First-principles data

crystal  symmetry  system  functional  remark  result
Zr5Ga3O  P63/mcm  -  LDA  -  D(E) averaged from about 0.4 eV below to about 0.4 eV above EF 0.631 states/eV per atom
CdZn2Te3(0 1 0) surface  Imm2  t_film = 13.2 Å  HSE06  -  CBM depth below vacuum 3.49 eV
HfTi3VN5  Cm  neutral vanadium antisite on the titanium site (site 3 of 3), 30 atoms per supercell  PBEsol  -  D(E) averaged from about 0.4 eV below to about 0.4 eV above EF 0.433 states/eV per atom
CrIrAl2  Fm-3m  neutral Al vacancy, 32-atom cell  PBEsol  -  D(E) averaged from about 0.4 eV below to about 0.4 eV above EF 0.353 states/eV per atom; spin polarization near the Fermi level -39.92 %; net μ_spin per cell 24.11 μB; highest spin magnetic moment among all atomic sites 2.846 μB
Al2GaP2As(0 1 0) surface  Imm2  t_film = 7.8 Å  r2SCAN  -  surface energy σ 0.92 J m⁻²
LaPt3B  P4mm  -  SevenNet-0 (machine-learned potential)  -  formation energy -0.89 eV per atom
BaIr2B2  I4/mmm  neutral carbon interstitial (C_i), 25-atom cell, chemical potentials of the pure elements  r²SCAN+rVV10  doubtful: it includes the strain energy of another functional's geometry  E_form 0.35 eV
Ru4Ni  Immm  (010) surface, 7.4 Å film  HSE06  -  workfunction 5.06 eV
YTa3N6  P21/m  -  PBEsol  -  formation energy -1.29 eV per atom
V4Mo  -  film with its surfaces parallel to the (0001) planes, approximately 9 Å thick, {111} in cubic notation  vdW-DF3-opt1  -  D(E) averaged from about 0.2 eV below to about 0.2 eV above EF 1.516 states/eV per atom
Zn4Al3(0001) surface  P63/m  t_film = 6.9 Å  HSEsol  -  D(E) averaged from about 0.2 eV below to about 0.2 eV above EF 0.411 states/eV per atom
BaSnCuSe3  -  film with its surfaces parallel to the (001) planes, slab thickness of about 9 Å, indexed in the ordered cell, Se atoms nearest the surface replaced with S  MS-B86bl  -  D(E) averaged from about 0.2 eV below to about 0.2 eV above EF 0.597 states/eV per atom
CaZnO2(10-10) surface  P3121  t_film = 11.0 Å  r²SCAN+D3(BJ)  -  calculated energy gap 2.77 eV
WMo2Cr  P4mm  -  PBEsol  -  mean atomic volume 14.4 Å³/atom
ZrRuAl(1 0 0) surface  Cmcm  t_film = 8.2 Å  optB88-vdW  -  D(E) averaged from about 0.2 eV below to about 0.2 eV above EF 0.629 states/eV per atom
Cs2Te3  Cmc21  (110) surface, 13.7 Å film  HSE06@PBE  -  CBM depth below vacuum 2.97 eV
Cd5ZnSe5Te  P1  chlorine substituting for selenium (Cl_Se) (site 2 of 5), 1/10 substitution  vdW-DF3-opt1  doubtful: it includes the strain energy of another functional's geometry  substitutional energy 0.43 eV
Ti2GaN  P63/mmc  Hf substituting for Ti, 1 in 16  v2-sregTM  -  D(E) averaged from about 0.4 eV below to about 0.4 eV above EF 0.429 states/eV per atom
SmTlSe2  R-3m  -  r2SCAN  -  D(E) averaged from about 0.4 eV below to about 0.4 eV above EF 0.892 states/eV per atom; spin polarization near the Fermi level 75.03 %; highest spin magnetic moment among all atomic sites 5.322 μB
MgSc2Fe  P4/mmm  -  r2SCAN  -  D(E) averaged from about 0.2 eV below to about 0.2 eV above EF 0.328 states/eV per atom
MgCoNi2C  P4/mmm  neutral magnesium antisite on the cobalt site (Mg_Co), 30 atoms per supercell  HSE06  -  D(E) averaged from about 0.4 eV below to about 0.4 eV above EF 0.293 states/eV per atom
AgCu7  P2/m  -  HSE06  -  D(E) averaged from about 0.4 eV below to about 0.4 eV above EF 0.224 states/eV per atom
InAl3BAs5(11-20) surface  R3m  t_film = 7.9 Å  PET-OMAD-S (machine-learned potential)  -  surface energy σ 0.53 J m⁻²
LaPdZnGe2  I-4m2  -  PBEsol  -  mean atomic volume 18.8 Å³/atom